surface-hydroxylated m-HfO₂(1̄11) (2.3 OH_t and 2.3 OH_br per nm²), surface Hf atom (bonded to 6 O, and to O of the adsorbate; 1.5 Å below the adsorbate-free surface's top heavy atom; one of 2 alike) beside intact adsorbed Hf(OiPr)4, coverage = 0.57/nm2 by r²SCAN on r²SCAN+rVV10 geometries => ground-state q_Bader(Hf) 2.67 e, Bader charge of Hf with the core hole (hole charge included) 2.82 e